First-principles data

When FeBe₅ (space group F4̄3m, cubic) (spin-unpolarized) is calculated with r2SCAN meta-GGA, the compression modulus is 155 GPa.
We ran HSEsol on KCaAs (space group P4/nmm) and found that its volume per atom is 33 Å3/atom.